DFT results

According to HSE06 on r²SCAN geometries, an O atom (bonded to 4 In; to 3 In without the defect; 3.48 Å from the defect) at an O vacancy (charge 0; the missing O was bonded to 2 In and 1 Ga; nearest metals In at 1.7 Å, In at 1.8 Å, Ga at 2.2 Å, Ga at 2.9 Å and In at 3.4 Å) in amorphous InGaZnO4 of low density (5.24 g/cm³) (remark: such values missed their lab check; a learned potential made the glass) has a C_Q(¹⁷O) of 2.43 MHz.